Simulation summary

Calculations on SrCu4Al2 [I4/mcm] with RPBE (remark: +3.15 eV on another face) yield a C adsorption energy (RPBE) of 2.55 eV.

Calculations on an Al2Fe3V(11-20) slab [P-3m1] with RPBE yield a C adsorption energy (RPBE) of 1.37 eV, an O adsorption energy (RPBE) of -1.33 eV and a carbon adsorption energy minus oxygen adsorption energy calculated with the RPBE functional of 2.71 eV.

Calculations on the (201) surface of Nb4O5 [P42/nmc] with RPBE yield a C adsorption energy (RPBE) of 0.23 eV.

With RPBE, we obtain for a B2 CoHf(110) slab (slab: large) a C adsorption energy (RPBE) of 0.90 eV, an O adsorption energy (RPBE) of -2.34 eV and a carbon adsorption energy minus oxygen adsorption energy calculated with the RPBE functional of 3.237 eV.

With RPBE, we obtain for SnPdMgLi [F-43m] (remark: +3.83 eV on another face) a C adsorption energy (RPBE) of 3.626 eV.

With RPBE, we obtain for an AlFe3Mn4(114) slab [Immm] (slab: large) a C adsorption energy (RPBE) of 1.47 eV, an O adsorption energy (RPBE) of -1.21 eV and a carbon adsorption energy minus oxygen adsorption energy calculated with the RPBE functional of 2.67 eV.

Calculations on an OsV(110) slab [Pm-3m] with RPBE yield a C adsorption energy (RPBE) of 1.44 eV.

Calculations on the (100) surface of KPt4Si4 [I422] with RPBE yield a C adsorption energy (RPBE) of 2.764 eV, an adsorption energy of CH3 calculated with the RPBE functional of 0.08 eV and a C adsorption energy minus CH3 adsorption energy (RPBE) of 2.68 eV.

Calculations on an Y2Ge5(112) slab [Pmmn] with RPBE yield a C adsorption energy (RPBE) of 3.20 eV.

With RPBE, we obtain for an InCd2AgS4(010) slab [Cm] (remark: relaxed again to a volume 9% larger than its try's) a C adsorption energy (RPBE) of 4.46 eV.

Calculations on a Pb2Pd4Sr(100) slab [I4/mcm] with RPBE yield a C adsorption energy (RPBE) of 3.48 eV.

With RPBE, we obtain for an Al2Zn3Y3(010) slab [Cmcm] a C adsorption energy (RPBE) of 1.64 eV.